Computed values

formula & space group & system & method & remark & highest zone-center phonon [cm⁻¹] \\
\hline
tetragonal RhCu2Ga & P4/mmm, no. 123 & +2% uniaxial strain along [110] & DFT (PBEsol) & without LO-TO splitting & 249 \\